DFT (r2SCAN) predicts that the nitrogen-on-oxygen substitutional defect in InGaZnO4 (amorphous, 270 K/ps cooling) (Fermi level at E_c, μ referenced to ½E[N2] and ½E[O2]) (remark: a learned potential made the glass; not checked against measurements, and a related check on crystals missed) has a standard deviation over sites of the formation energy (charge +1) of 0.45 eV and a standard deviation over sites of the formation energy (charge -1) of 0.34 eV.